{"formula": "amorphous HfO2 with 6.7 OH/nm²", "case": "1-hexene adsorbed, cell footprint 1.19 nm²", "xc": "transition-state theory on optB88-vdW//r²SCAN+rVV10", "remark": "not checked against measurements; one patch of a glass that a learned potential made", "Arrhenius activation energy of molecular desorption (250 °C) [eV]": 0.85, "log10 of the rate constant of molecular desorption in s⁻¹ (150 °C)": 6.8, "log10 of the rate constant of molecular desorption in s⁻¹ (250 °C)": 8.7, "log10 of the rate constant of molecular desorption in s⁻¹ (350 °C)": 10.0, "log10 of the rate constant of molecular desorption in s⁻¹ (450 °C)": 10.9}
{"formula": "hydroxylated α-cristobalite SiO2(101) (4.9 OH/nm², single silanols)", "case": "etch step (*NH)SiF3 + HF(g) + H2O(g) → *NH2 + H2O(g) + SiF4(g) (HF breaking the last Si-N back bond, with H2O as the proton's relay), computational cell spanning 1.63 nm² in the surface plane", "xc": "r²SCAN+rVV10", "change in the cell's outward dipole (after the step, with any gaseous product gone, from the surface before the step) [e Å]": 0.18}
{"formula": "gas-phase dissociative ionization e⁻ + Bi(vinyl)2 → Bi(vinyl) + C2H3⁺ + 2 e⁻", "xc": "r²SCAN-D4//ωB97X-D3(BJ)", "remark": "not checked against measurements", "thermochemical threshold energy at 0 K [eV]": 10.80}
{"formula": "the reaction SiHN(C(CH3)(NCH(CH3)2))(CH(CH3)2)* → SiN(C(CH3)(NCH(CH3)2))(CH(CH3)2)* + H* on Ni/Si-terminated NiSi(111)", "xc": "rev-vdW-DF2", "remark": "the surface itself rearranges", "Si-H distance in the transition state (breaking bond) [Å]": 1.96, "magnitude of the transition state's imaginary frequency (rigid slab) [cm-1]": 409, "net Bader charge on the adsorbate in the transition state [e]": -0.62, "zero-point correction to the forward barrier [eV]": -0.06}
{"formula": "amorphous InGaZnO4 of low density (4.75 g/cm³)", "case": "Ga atom (neighbours O at 1.79, 1.85 and 1.93 Å; nearest metal Zn at 2.92 Å; 1.85 Å from the defect) with the most spin in its sphere at an O vacancy (charge +1; the missing O was bonded to 1 In and 2 Ga; nearest metals Ga at 1.9 Å, In at 2.2 Å, Ga at 2.6 Å, Zn at 3.2 Å and Zn at 3.3 Å)", "xc": "HSE06 on r²SCAN geometries", "remark": "not checked against measurements; a learned potential made the glass; this method's Ga and In couplings were 30 to 70% too small in two measured radicals; the isotropic part lacks core polarization; this form is never the stable one in HSE06", "isotropic ⁶⁹Ga hyperfine coupling [MHz]": 1142, "principal ⁶⁹Ga hyperfine value (smallest in size) [MHz]": 1090, "principal ⁶⁹Ga hyperfine value (middle in size) [MHz]": 1094, "principal ⁶⁹Ga hyperfine value (largest in size) [MHz]": 1242}
{"formula": "vapor-phase conversion of VOCl3 and AlH3 into VH(O)Cl2 and AlH2Cl by exchange of ligands", "xc": "ωB97X-D3(BJ)", "V-H distance (new bond in the first product) [Å]": 1.59, "V-H Mayer bond order (new bond in the first product)": 0.93, "Hirshfeld charge on the V in the first product [e]": 0.46, "Al-Cl distance (new bond in the second product) [Å]": 2.10, "Al-Cl Mayer bond order (new bond in the second product)": 1.18, "Hirshfeld charge on the Al in the second product [e]": 0.52}
{"formula": "an adlayer of CN on Si-terminated IrSi(011) (axes b < a < c)", "case": "1.57 nm² cell", "xc": "rev-vdW-DF2", "remark": "not checked against measurements; the surface itself rearranges", "mean formation energy per adsorbate (7.6 per nm², against CH4(g), NH3(g) and H2(g)) [eV]": 2.49, "mean formation energy per adsorbate (8.3 per nm², against CH4(g), NH3(g) and H2(g)) [eV]": 2.57, "mean formation energy per adsorbate (11.4 per nm², against CH4(g), NH3(g) and H2(g)) [eV]": 2.99}
{"formula": "bare W(110) slab", "case": "reaction HfCpCl3 → Hf(C5H5)Cl2* + Cl* (HfCpCl3 = trichloro(cyclopentadienyl)hafnium), lateral cell area 1.13 nm², under 10 Pa of gas", "xc": "transition-state theory on rev-vdW-DF2//r²SCAN+rVV10", "remark": "this method missed its lab check on sticking probabilities; an upper limit; no saddle was found; the adsorbed molecule has a nearly broken bond", "log10 of the net rate per site in s⁻¹, ignoring competing reactions (150 °C)": 4.1, "log10 of the net rate per site in s⁻¹, ignoring competing reactions (250 °C)": 4.1, "log10 of the net rate per site in s⁻¹, ignoring competing reactions (350 °C)": 4.1, "log10 of the net rate per site in s⁻¹, ignoring competing reactions (450 °C)": 4.0}
{"formula": "Ba–Bi pair (neutral atoms, isolated)", "case": "vs. Ecm, classical scattering on the repulsive part of V(r), lowest state found", "xc": "scalar-relativistic CCSD(T)", "remark": "not checked against measurements", "momentum-transfer cross section (at 100 eV) [Å²]": 6.81, "momentum-transfer cross section (at 300 eV) [Å²]": 4.27, "momentum-transfer cross section (at 1000 eV) [Å²]": 2.43, "momentum-transfer cross section (at 3000 eV) [Å²]": 1.34}
{"formula": "Cu–Ba pair (neutral atoms, isolated)", "case": "most stable electronic state found, E = 0 for the dissociated atoms", "xc": "scalar-relativistic MP2", "remark": "not checked against measurements", "interaction energy (0.45 Å apart) [eV]": 3203.3, "interaction energy (0.5 Å apart) [eV]": 2292.0, "interaction energy (0.6 Å apart) [eV]": 1266.5, "interaction energy (0.7 Å apart) [eV]": 744.2, "interaction energy (0.8 Å apart) [eV]": 443.9, "interaction energy (0.9 Å apart) [eV]": 265.0}
{"formula": "AlN (wurtzite), In content 33.3% of cation sites", "case": "-1% biaxially strained (0001) film, disorder represented by a single Al32In16N48 SQS, concerted polarization flip through the flat-layered hexagonal structure", "xc": "LDA", "remark": "the same calculation in r2SCAN+rVV10 missed its lab check; real films switch at far lower fields", "intrinsic coercive field from the path's steepest slope (forward) [MV/cm]": 46.9, "intrinsic coercive field from the path's steepest slope (backward) [MV/cm]": 47.1}
{"formula": "2H-MoS2", "sg": "P63/mmc", "case": "point defect C(S), 2H polytype, at the measured lattice, charge 0, atom: S with 3 Mo at 2.44 Å and 1 C at 2.54 Å, 2.5 Å from the defect", "xc": "HSE06 ΔSCF on r²SCAN geometries", "remark": "such values missed their lab check, which had only other elements", "core-level S 2p binding-energy shift (relative to the perfect crystal) [eV]": -0.05}
{"formula": "BCl3 adsorbed on bare bixbyite-structured Y2O3(111)", "case": "coverage 0.52 per nm², reacted: split into BCl2 (on O) and Cl (on Y), 1 B-Cl bond opened", "xc": "ωB97M-V//r²SCAN+rVV10", "remark": "not checked against measurements; other products may be lower", "reactive adsorption energy from the gas (negative if exothermic) [eV]": -4.50}
{"formula": "Ir", "sg": "Fm-3m", "case": "La diffusing by the vacancy mechanism, substitutional on the Ir site, paired with V_Ir", "xc": "r²SCAN", "remark": "this method missed its lab check on differences between solutes; may not be converged with the cell's size", "activation energy of diffusion with equilibrium vacancies [eV]": 2.99, "activation energy of diffusion at a fixed vacancy concentration [eV]": 1.34}
{"formula": "freestanding (100) film of orthorhombic TiO2 (brookite, space group Pbca) with a thickness of 10 cation layers", "case": "indices based on a 9.2 × 5.4 × 5.1 Å unit cell, bare surfaces", "xc": "one-shot HSE06 on r²SCAN+rVV10 orbitals and geometries", "remark": "not checked against measurements; one-shot gaps come out too wide in this compound; the k-mesh can miss a band edge", "electron affinity (mean of both faces) [eV]": 4.50, "calculated band gap (counting any surface states) [eV]": 4.23}
{"formula": "clean RuAl(110)", "case": "N atom (bonded to 2 C and Si, and to Ru of the surface; one of 2 alike) of intact adsorbed SiMe2(NMe2)2, 1.00 nm⁻² coverage", "xc": "r²SCAN ΔSCF on r²SCAN+rVV10 geometries", "remark": "not checked against measurements", "initial-state part of the N 1s shift (relative to N bonded to 2 C and Si in gaseous SiMe2(NMe2)2, after adding the adsorbate-free surface's work function) [eV]": 3.05}
{"formula": "amorphous In-Ga-Zn-O (In:Ga:Zn = 10:1:1)", "case": "O atom (bonded to 4 In at 2.12 to 2.29 Å), non-defective cell, melt-quench realization 2", "xc": "LAK on r²SCAN geometries", "remark": "such values missed their lab check; a learned potential made the glass", "quadrupole coupling C_Q of ¹⁷O [MHz]": -2.73}
{"formula": "polar orthorhombic ZrO2 containing Sn on 3.12% of cation sites and uncompensated V_O on 1.56% of O sites", "case": "fully relaxed Zr31SnO63 supercell, one special quasi-random structure", "xc": "LDA", "remark": "not checked against measurements", "Hill bulk modulus [GPa]": 210, "Hill shear modulus [GPa]": 104}
{"formula": "amorphous Hf2Si", "case": "melt-quenched, atoms at rest", "xc": "LDA + Kubo-Greenwood on PBEsol geometries", "remark": "the same calculation in r2SCAN missed its lab check on glasses; not fully relaxed; a learned potential made the glass", "residual resistivity [μΩ cm]": 188}
{"formula": "GaAs", "sg": "F-43m", "case": "tensile loading in the [210] direction, uniaxial stress state", "xc": "r²SCAN", "remark": "not checked against measurements", "engineering tensile strain at the peak stress [%]": 25}
{"formula": "alpha-Al2O3", "sg": "R-3c", "case": "point defect N(O), charge 0, spin 1/2, about C2 symmetry, nucleus: Al with 6 O at 1.85 to 2.02 Å, 4.69 Å from the atom with the most spin, mean of 2 alike", "xc": "PBEsol on HSE06 geometries", "remark": "the isotropic part lacks core polarization", "isotropic ²⁷Al hyperfine coupling a [MHz]": 3.92, "axial ²⁷Al hyperfine coupling b (A∥ = a + 2b) [MHz]": 0.91}
{"formula": "C", "sg": "Fd-3m", "case": "Ge on C's site", "xc": "DD-RSH-CAM", "remark": "this charge state isn't settled", "distance from the Ge atom to its nearest neighbour, C (charge +1) [Å]": 1.76, "displacement of the Ge atom from the lattice site (charge +1) [Å]": 0.01, "distance from the Ge atom to its nearest neighbour, C (charge 0) [Å]": 1.77, "displacement of the Ge atom from the lattice site (charge 0) [Å]": 0.00}
{"formula": "Hf0.5Zr0.5O2 (polar orthorhombic Pca2₁) doped with Mg on 3.12% of the cation sublattice and charge-balanced by vacancies on 1.56% of O sites", "case": "(111) film, in-plane biaxial strain -3%, a single quasi-random Zr16Hf15MgO63 configuration", "xc": "r²SCAN+rVV10", "mean Born effective charge of Mg [e]": 2.25, "mean Born effective charge of Hf [e]": 5.21, "mean Born effective charge of Zr [e]": 5.31, "mean Born effective charge of O [e]": -2.62}
{"formula": "Mo–Sn pair (neutral atoms, isolated)", "case": "sign convention: + for a positive Sn end, state: lowest found", "xc": "scalar-relativistic r²SCAN", "dipole moment (0.8 Å apart) [D]": -5.20, "dipole moment (0.9 Å apart) [D]": -5.73, "dipole moment (1 Å apart) [D]": -5.99, "dipole moment (1.1 Å apart) [D]": -5.54, "dipole moment (1.2 Å apart) [D]": -4.64, "dipole moment (1.3 Å apart) [D]": -3.71}